{"formula": "Zn0.3125Mg0.6875Se0.3125Te0.6875–ZnxMg1−xTe (x = 0.3125) heterointerface grown on MgS0.3125Te0.6875(001)", "xc": "HSE06 + spin-orbit coupling", "Ec(Zn0.3125Mg0.6875Te) - Ec(Zn0.3125Mg0.6875Se0.3125Te0.6875) [eV]": 0.236, "Ev(Zn0.3125Mg0.6875Se0.3125Te0.6875) - Ev(Zn0.3125Mg0.6875Te) [eV]": -0.141, "calculated energy gap of Zn0.3125Mg0.6875Se0.3125Te0.6875 [eV]": 2.43, "calculated energy gap of Zn0.3125Mg0.6875Te [eV]": 2.53}
{"formula": "In0.625Al0.0625Ga0.3125Sb–AlSb heterointerface grown on AlSb(001)", "xc": "HSE06 + spin-orbit coupling", "Ec(AlSb) - Ec(In0.625Al0.0625Ga0.3125Sb) [eV]": 0.645, "Ev(In0.625Al0.0625Ga0.3125Sb) - Ev(AlSb) [eV]": 0.587, "calculated energy gap of In0.625Al0.0625Ga0.3125Sb [eV]": 0.311, "calculated energy gap of AlSb [eV]": 1.54}